Computed values

formula	space group	method	calculated bandgap energy [eV]	experiment
Rh7Ir3	C2/m, no. 12	DFT (r2SCAN)	0.00	-
rock-salt KCl	Fm-3m, no. 225	evGW0	8.90	band gap 8.5 eV (rock-salt, approximate)
Ba2PN3	Cmce, no. 64	hybrid DFT (HSE06)	2.49	-
Ag3BiSe3	R3c, no. 161	hybrid DFT (HSE06)	1.05	-